First-principles data

Formula; Symmetry; System; Functional; Remark; Result
trigonal CsScMo₂O₈; P3̄m1; Ba_Cs center; r2SCAN with HSE06 band edges; further charges may be stable; "number of unpaired electrons per defect of charge +1 0.00; number of unpaired electrons per defect of charge 0 1"
1:2 ordered perovskite Ba₃MgNb₂O₉; -; Ti_Nb center; r2SCAN with HSE06 band edges; -; "number of unpaired electrons per defect of charge +1 0.00; number of unpaired electrons per defect of charge 0 1; number of unpaired electrons per defect of charge -1 0.00"